DFT results

Q: What does r²SCAN give for the Cu-Au-Zn compound Cu3Au12Zn [P4/mmm, no. 123]?
A: The Fermi-level DOS projected onto Cu 3d orbitals (per eV per Cu atom) is 0.069, the Fermi-level DOS projected onto Au 5d orbitals (per eV per Au atom) is 0.10 and the Fermi-level DOS projected onto Zn 3d orbitals (per eV per Zn atom) is 0.003.

Task: estimate the r²SCAN result for cobalt rhodium sulfide (CoRhS4) [P21/c, no. 14].
Answer: Fermi-level DOS projected onto Co 3d orbitals (per eV per Co atom) 0.16, Fermi-level DOS projected onto Rh 4d orbitals (per eV per Rh atom) 0.53 and Fermi-level DOS projected onto S 3p orbitals (per eV per S atom) 0.14